Computed values

Formula  Space group  Case  Method  Remark  Result
rhombohedral Ca2SrTeO6  R-3  neutral antisite Sr on the Ca sublattice, supercell size: 40 atoms, reference: pure elements  r2SCAN+D3(BJ)  -  formation energy 0.02 eV
rhombohedral Hf4Te3SH4Br4  R3m  -  r2SCAN+D3(BJ)  -  formation energy -1.21 eV per atom
Ca4Zn2Al  R-3m  (10-11) surface, 8.7 Å film  LDA  -  work function 2.70 eV
tetragonal Zn2La3  I4/mmm  -  LDA  -  density of states within about 0.2 eV of the Fermi level 0.990 states/eV per atom
rhombohedral Al2Fe5  R-3m  neutral C at an interstitial site, 28-atom cell, Fe-rich growth conditions  PET-OMat-S (machine-learned potential)  -  formation energy 1.08 eV
monoclinic Ga2SeTe2  Cm  Hg at the Ga position (next to 1 Se and 3 Te), 1-in-12 replacement  PBEsol  -  density of states within about 0.4 eV of the Fermi level 0.128 states/eV per atom
tetragonal CaSr2  I4/mmm  -  BEEF-vdW  doubtful  mean Fermi velocity 2.952 10⁵ m/s
orthorhombic Zn11Ba3  Immm  -  HSE06  -  calculated band gap 0.00 eV
Mn2CoZn  P4mm  (110) surface, 8.0 Å film  HISS  doubtful: it includes the strain energy of another functional's geometry  surface energy 0.65 J/m²
monoclinic CdVI4  C2/m  freestanding sheet, 1 layer thick  MACE-MPA-0+D3(BJ) (machine-learned potential)  -  formation energy -0.74 eV per atom
orthorhombic AuRbCsP  Ama2  -  r2SCAN  -  formation energy -0.57 eV per atom
hexagonal CrTa2B6  P6/mmm  neutral missing Cr atom, 36-atom supercell  PBEsol+SOC  -  density of states within about 0.4 eV of the Fermi level 0.347 states/eV per atom; largest orbital moment on one atom, in size 0.003 μB
hexagonal PtYAs  P63/mmc  -  r2SCAN+SOC  -  density of states within about 0.4 eV of the Fermi level 0.250 states/eV per atom
Bi2S2Se  -  Br substituting for Se in a sheet, 1 in 7  MACE-MPA-0 (machine-learned potential)  -  substitution energy -0.55 eV
Rh3Co4  R-3m  (11-20) surface, 3.9 Å film  LDA  -  density of states within about 0.2 eV of the Fermi level 1.891 states/eV per atom; spin polarisation near the Fermi level -32.02 %; largest spin moment on one atom 1.962 μB
trigonal Mo2FeKO8  P-3m1  neutral K self-interstitial, supercell size: 36 atoms, reference: pure elements  PBEsol  -  formation energy -2.62 eV
monoclinic UB2O6 (uranyl metaborate)  C2  freestanding sheet, 1 layer thick  r2SCAN+D3(BJ)  -  electron affinity 5.36 eV
monoclinic Bi2Si2O7  C2/m  (110)-oriented surface, film thickness 16.7 Å  PBEsol  -  ionization potential 6.24 eV
tetragonal Y4CNO2  I4/mmm  neutral missing C atom, supercell size: 32 atoms, reference: pure elements  SOGGA  doubtful: it includes the strain energy of another functional's geometry  formation energy 1.14 eV
hexagonal CrTi  P63/mmc  vanadium at the Cr position, 1-in-18 replacement  MACE-MPA-0 (machine-learned potential)  -  substitution energy 0.09 eV
tetragonal In2Ru2LaB  P4/mmm  Ga at the B position, 1-in-4 replacement  MS0  doubtful: it includes the strain energy of another functional's geometry  substitution energy -0.22 eV
tetragonal Y2O2BrI  P4mm  Se at the Br position, 1-in-4 replacement  SCAN+rVV10  doubtful: it includes the strain energy of another functional's geometry  substitution energy 2.55 eV
CaAg2Ga  R-3m  (10-10) surface, 3.9 Å film  HISS  -  density of states within about 0.2 eV of the Fermi level 0.356 states/eV per atom
Ba2YS3  -  (010) film, about 13 Å thick (on the ordered crystal's own axes), with O for the outermost S  PBEsol  -  density of states within about 0.2 eV of the Fermi level 0.590 states/eV per atom